{"formula": "NaPdAuO₄", "sg": "Imma, No. 74", "xc": "HSE", "calculated direct band gap [eV]": 1.42, "calculated Eg (with SOC) [eV]": 1.42, "calculated direct gap Eg,dir with spin-orbit coupling included [eV]": 1.48}